First-principles data

## HgCuSTe (R3m, no. 160)
MACE-MPA-0 (machine-learned potential) results
E_f: -0.07 eV/atom

## VTaCSe2 (P3m1), +0.75% biaxial strain in the (11-20) plane
r²SCAN+D3(BJ) results
density of electronic states g(E) within roughly 0.2 eV on either side of the Fermi level: 0.223 states/eV per atom
ΔE vs. the undeformed cell: 0.999 meV per atom
average in-plane stress (tensile positive): 1.310 GPa